## Cs3TlF4 [R3m, no. 160]
GGA-PBEsol results
electron effective mass m*: 0.61 m0

## CdAlPSe [R3m, no. 160]
GGA-PBEsol results
atomic volume: 23.7 Å^3/atom